When C8H8Cu3I3N6S [P-1] is calculated with HSE06, the calculated smallest valence-to-conduction band separation at the same k-point is 3.34 eV, the bandgap calculated with spin–orbit coupling (SOC) is 3.18 eV and the calculated direct gap Eg,dir with spin-orbit coupling included is 3.23 eV.
When ordered In₀.₂₅Al₀.₇₅Sb [P4̄3m] is calculated with HSE06, the calculated smallest valence-to-conduction band separation at the same k-point is 1.51 eV, the bandgap calculated with spin–orbit coupling (SOC) is 1.27 eV and the calculated direct gap Eg,dir with spin-orbit coupling included is 1.27 eV.
When AlNaF₄ [Cmcm] is calculated with HSE06, the calculated smallest valence-to-conduction band separation at the same k-point is 9.19 eV and the bandgap calculated with spin–orbit coupling (SOC) is 9.19 eV.
When C₁₁H₁₀Cl₂N₂O₄ [P1̄] is calculated with r²SCAN+rVV10, the calculated smallest valence-to-conduction band separation at the same k-point is 2.52 eV.
When RhSnS [P21/c] is calculated with HSE06, the calculated smallest valence-to-conduction band separation at the same k-point is 0.90 eV, the bandgap calculated with spin–orbit coupling (SOC) is 0.55 eV and the calculated direct gap Eg,dir with spin-orbit coupling included is 0.89 eV.
We ran HSE06 on Ba3AmTa2O9 [P-3m1] and found that its calculated smallest valence-to-conduction band separation at the same k-point is 0.39 eV.
We ran r2SCAN on BaAgZnF7 [P21/c] and found that its calculated smallest valence-to-conduction band separation at the same k-point is 1.16 eV.
When ordered CuIn₀.₅Al₀.₅Te₂ [I4̄2m] is calculated with HSE06, the calculated smallest valence-to-conduction band separation at the same k-point is 1.21 eV, the bandgap calculated with spin–orbit coupling (SOC) is 0.97 eV and the calculated direct gap Eg,dir with spin-orbit coupling included is 0.97 eV.
We ran HSE06 on CoCuYBaO₅ [P4mm] and found that its calculated smallest valence-to-conduction band separation at the same k-point is 2.63 eV.
We ran HSE06 on Cs3TeO4F [P-43m] and found that its calculated smallest valence-to-conduction band separation at the same k-point is 5.09 eV, its bandgap calculated with spin–orbit coupling (SOC) is 5.06 eV and its calculated direct gap Eg,dir with spin-orbit coupling included is 5.06 eV.
We ran r²SCAN+U on VCaP₄O₁₂ [C2/c] and found that its calculated smallest valence-to-conduction band separation at the same k-point is 2.99 eV.
We ran HSE06 on Sn₂InCs₂Br₇ [I4/mmm] and found that its calculated smallest valence-to-conduction band separation at the same k-point is 1.43 eV, its bandgap calculated with spin–orbit coupling (SOC) is 1.20 eV and its calculated direct gap Eg,dir with spin-orbit coupling included is 1.20 eV.
When Mo₂BaTl₂O₈ [R3̄m] is calculated with GW (G₀W₀@r²SCAN), the calculated smallest valence-to-conduction band separation at the same k-point is 5.87 eV, the quasiparticle renormalization factor Z at the VBM is 0.79, the Z factor at the conduction band edge is 0.79, the bandgap calculated with spin–orbit coupling (SOC) is 5.75 eV and the calculated direct gap Eg,dir with spin-orbit coupling included is 5.75 eV.
We ran HSE06 on CdAgCs₂F₆ [I4/mmm] and found that its calculated smallest valence-to-conduction band separation at the same k-point is 2.57 eV.
When cubic N2O4 [Im-3] is calculated with HSE06, the calculated smallest valence-to-conduction band separation at the same k-point is 4.41 eV and the bandgap calculated with spin–orbit coupling (SOC) is 4.41 eV.
When Tl3CdMn2F9 [P-3m1] is calculated with HSE06, the calculated smallest valence-to-conduction band separation at the same k-point is 3.93 eV and the bandgap calculated with spin–orbit coupling (SOC) is 3.76 eV.
When ZnBaOTe [Cmcm] is calculated with r²SCAN+rVV10, the calculated smallest valence-to-conduction band separation at the same k-point is 2.00 eV and the bandgap calculated with spin–orbit coupling (SOC) is 1.75 eV.
When ThMn₃Ba₄O₁₂ [R3̄m] is calculated with HSE06, the calculated smallest valence-to-conduction band separation at the same k-point is 4.08 eV and the bandgap calculated with spin–orbit coupling (SOC) is 4.07 eV.
We ran HSE06 on PdCu₃Cl₈ [C2/m] and found that its calculated smallest valence-to-conduction band separation at the same k-point is 2.36 eV.
We ran GW (G₀W₀@r²SCAN) on CrSr₂SbO₆ [C2/m] and found that its calculated smallest valence-to-conduction band separation at the same k-point is 3.43 eV, its bandgap calculated with spin–orbit coupling (SOC) is 3.43 eV, its quasiparticle renormalization factor Z at the VBM is 0.72 and its Z factor at the conduction band edge is 0.75.
We ran HSE06 on RuLi₂Br₆ [P3̄1m] and found that its calculated smallest valence-to-conduction band separation at the same k-point is 1.50 eV.
When C7H8Br2 [P-1] is calculated with r²SCAN+rVV10, the calculated smallest valence-to-conduction band separation at the same k-point is 2.05 eV.
When Cs₃SbO₃ [P2₁3] is calculated with r²SCAN+rVV10, the calculated smallest valence-to-conduction band separation at the same k-point is 3.59 eV and the bandgap calculated with spin–orbit coupling (SOC) is 3.54 eV.
When PuRa₂NaO₆ [Fm3̄m] is calculated with HSE06, the calculated smallest valence-to-conduction band separation at the same k-point is 3.44 eV.